Computed values

formula	symmetry	system	method	result
Mn1 Ni1 Zn6	No. 139	at 6 GPa	GGA-PBEsol	reflectance at 589 nm 52.38 %; refractive index at 589 nm 2.507; extinction coefficient at 589 nm 2.960; refractive index at 193 nm 0.985; extinction coefficient at 193 nm 2.201
Ni1 Pt1	No. 38	uniaxially strained by +1% along [001]	GGA-PBEsol	reflectance at 589 nm 69.79 %; refractive index at 589 nm 2.443; extinction coefficient at 589 nm 4.527; refractive index at 193 nm 1.417; extinction coefficient at 193 nm 1.584
BaIrPb	P4/nmm	-	r²SCAN	reflectance at 589 nm 52.27 %; refractive index at 589 nm 2.609; extinction coefficient at 589 nm 2.973; refractive index at 193 nm 1.277; extinction coefficient at 193 nm 2.051
Hg3 Mg1 Se3 Te1	No. 25	-	N12	reflectance at 589 nm 45.69 %; refractive index at 589 nm 3.790; extinction coefficient at 589 nm 2.230; refractive index at 193 nm 1.206; extinction coefficient at 193 nm 1.564
Ba1 La1 N5 Ti2	No. 123	-	LAK	reflectance at 589 nm 19.43 %; refractive index at 589 nm 2.414; extinction coefficient at 589 nm 0.573; refractive index at 193 nm 2.022; extinction coefficient at 193 nm 1.298
MoTaS4	P-6m2	-	rMS-RPBEl	reflectance at 589 nm 32.13 %; refractive index at 589 nm 3.514; extinction coefficient at 589 nm 0.578; refractive index at 193 nm 2.116; extinction coefficient at 193 nm 2.143
Al1 In3 P2 Sb2	No. 156	under biaxial strain of -0.5% in the (10$\bar{1}$0) plane	r²SCAN	reflectance at 589 nm 35.59 %; refractive index at 589 nm 3.906; extinction coefficient at 589 nm 0.434; refractive index at 193 nm 1.131; extinction coefficient at 193 nm 2.357
B2 TiRu	No. 221	uniaxially strained by -1% along [111]	SCAN+rVV10	reflectance at 589 nm 59.01 %; refractive index at 589 nm 5.863; extinction coefficient at 589 nm 3.179; refractive index at 193 nm 0.902; extinction coefficient at 193 nm 2.949
Al3 Ir2	No. 139	using the Co$_2$Al$_3$ cell parameters	r²SCAN	reflectance at 589 nm 37.92 %; refractive index at 589 nm 3.441; extinction coefficient at 589 nm 1.565; refractive index at 193 nm 2.538; extinction coefficient at 193 nm 1.744
Pb2AlTaO6	Fm-3m	-	HSE06+BSE	reflectance at 589 nm 21.11 %; refractive index at 589 nm 2.700
Ga2 Ge1 Na2 Sn1	No. 187	-	r²SCAN	reflectance at 589 nm 55.40 %; refractive index at 589 nm 2.801; extinction coefficient at 589 nm 3.267; refractive index at 193 nm 0.519; extinction coefficient at 193 nm 2.040
Al3 Ni2	No. 139	-	GGA-PBEsol	reflectance at 589 nm 60.31 %; refractive index at 589 nm 2.852; extinction coefficient at 589 nm 3.729; refractive index at 193 nm 1.197; extinction coefficient at 193 nm 2.393
B2 TaRu	-	-	OFR2	reflectance at 589 nm 47.24 %; refractive index at 589 nm 4.178; extinction coefficient at 589 nm 2.206; refractive index at 193 nm 1.383; extinction coefficient at 193 nm 3.231
Cr3 Ni1	No. 223	under biaxial strain of -1% in the (001) plane	GGA-PBEsol	reflectance at 589 nm 71.43 %; refractive index at 589 nm 3.421; extinction coefficient at 589 nm 5.325; refractive index at 193 nm 0.885; extinction coefficient at 193 nm 2.404
Nb1 Pd1 Ta1	No. 129	-	MS-B86bl	reflectance at 589 nm 58.17 %; refractive index at 589 nm 3.834; extinction coefficient at 589 nm 3.646; refractive index at 193 nm 1.198; extinction coefficient at 193 nm 2.730
Ag1 Cu1	No. 51	using the AgAu cell parameters	GGA-PBEsol	reflectance at 589 nm 68.05 %; refractive index at 589 nm 1.154; extinction coefficient at 589 nm 3.131; refractive index at 193 nm 1.002; extinction coefficient at 193 nm 1.224